* C₂₄H₃₂N₆O₂S₄ in P1̄: HSE06 computed band gap 2.73 eV
* ZrNi4B4 in P42/nmc: r²SCAN colour CIELAB (L*) 79, colour CIELAB (a*) -1, colour CIELAB (b*) 14, colour CIELAB (C*) 14
* Pt₄In in I4/m: r²SCAN mean Bader basin volume (Pt) 16.9 Å³, mean Bader basin volume (In) 12.9 Å³
* K₂PtS₁₅ in Cc: r2SCAN+rVV10 computed band gap 1.99 eV
* MgNbTeO6 in P-31c: r²SCAN states at the Fermi level 0.085 per eV per atom
* Mg₆NiBi₂ in P6̄2m: r²SCAN unscreened plasma energy of free electrons 4.09 eV, least unscreened plasma energy over polarisations 1.01 eV, lowest plasmon 11.89 eV, interband onset 0.31 eV, sunlight absorbed by an opaque piece 39 %, daylight through a 10 nm film 13 %
* Ag₂SbF₈ in C2/m: r2SCAN+rVV10 log moment slope with log volume 0.15, hydrostatic bulk modulus 44.3 GPa
* lithium metaborate (LiBO₂) in I4̄2d: r²SCAN quadrupole coupling size (B) 0.012 MHz, highest NQR line (B) 0.006 MHz, field gradient Vzz (O) 9.43 ×10²¹ V/m², field gradient's asymmetry (O) 0.47, quadrupole coupling size (O) 5.84 MHz, highest NQR line (O) 1.68 MHz